Compound & Symmetry & System & Theory & Result \\
\hline
rhombohedral lanthanum gallium oxide (11$\bar{2}$0) surface & R$\bar{3}$c, no. 167 & 8.4 Å film & DFT (PBE) & ionization potential 6.08 eV \\
CuPt-ordered GaAlAs2 & R3m & neutral As-on-Ga antisite, 28-atom cell & HSE06@PBE & calculated max. energy gap near E$_{F}$ 0.934 eV; calculated energy gap between occupied and unoccupied states 0.934 eV \\
Fe$_{3}$Ni$_{2}$ (1 1 0) surface & C2/m, no. 12 & 11.2 Å film & DFT (PBE) & workfunction 4.33 eV \\
SnGe$_{4}$SeTe$_{4}$ (11$\bar{2}$0) surface & R3m, no. 160 & 4.2 Å film & DFT (PBEsol) & surface energy γ 0.29 J m⁻² \\
Mg$_{2}$ZnO$_{3}$ (0 1 0) surface & Immm, no. 71 & 8.6 Å film & PBE+D3(BJ) & electron affinity χ 2.76 eV \\
MgCdZn$_{2}$S$_{4}$ & P3m1, no. 156 & - & PBE+D3(BJ) & average electron effective mass 0.19 m_e \\
hcp strontium & - & - & DFT (PBEsol) & DOS near E$_{F}$ (about ±0.2 eV) 1.529 states/eV per atom; average Fermi velocity 2.343 10⁵ m/s \\
ScIn3O6 & R3 & - & DFT (LDA) & calculated max. energy gap near E$_{F}$ 2.272 eV; calculated energy gap between occupied and unoccupied states 2.272 eV \\